With PBEsol at r2SCAN's lattice, we obtain for an Y–N defect pair (YHf–NO) in polar orthorhombic HfO2 (Pca2_1) (charge state +1, 3-fold coordinated O site, C1 symmetry) a N-O bond distance at the defect site of 1.371 Å. Calculations on gaseous Mo(CO)5(py) (name: pentacarbonyl(pyridine)molybdenum) with ωB97X-D3(BJ) yield an E_ZPE of 3.635 eV.